LaNiSnH2 in P63/mmc by r2SCAN meta-GGA -> G-modulus 53 GPa, E-modulus 131 GPa
SrPdAs in P63/mmc by r2SCAN+rVV10 -> G-modulus 33 GPa, E-modulus 85 GPa
GdAg₉Au₁₇ in Imm2, orthorhombic by r2SCAN meta-GGA -> G-modulus 21 GPa, E-modulus 59 GPa
ZrTa₂AlC₂ in P6₃/mmc, hexagonal by r2SCAN meta-GGA -> G-modulus 149 GPa, E-modulus 360 GPa
MgZnSiO₄ in R-3, rhombohedral by r2SCAN meta-GGA -> G-modulus 36 GPa, E-modulus 100 GPa
Ca₂PdAu in P4/mmm, tetragonal by r2SCAN meta-GGA -> G-modulus 25 GPa, E-modulus 65 GPa
LaLu3Cr6O24 in P-1 by r2SCAN meta-GGA -> G-modulus 28 GPa, E-modulus 74 GPa
titanium monoboride (TiB) in Immm, orthorhombic by r2SCAN meta-GGA -> G-modulus 166 GPa, E-modulus 391 GPa [measured: TiB (Pnma): Young's modulus = 467 GPa]
Na13Nb4O17 in P-1 by r2SCAN meta-GGA -> G-modulus 49 GPa, E-modulus 121 GPa
LiReN₂ in P6₃/mmc, hexagonal by r2SCAN meta-GGA -> G-modulus 134 GPa, E-modulus 328 GPa
Hf4Te23 in C2/m by r2SCAN+D4 -> G-modulus 7 GPa, E-modulus 19 GPa
Ca6MgGa5 in Cmmm by r2SCAN meta-GGA -> G-modulus 23 GPa, E-modulus 57 GPa
KAu3Te4 in Pm-3n by r2SCAN meta-GGA -> G-modulus 8 GPa, E-modulus 24 GPa
BaBe₂As₂ in P-3m1, trigonal by r2SCAN+rVV10 -> G-modulus 41 GPa, E-modulus 103 GPa
CuV₂O₅ in P-1, triclinic by r2SCAN meta-GGA -> G-modulus 41 GPa, E-modulus 112 GPa
CaV₇O₈ in C2/m, monoclinic by r2SCAN+U -> G-modulus 94 GPa, E-modulus 240 GPa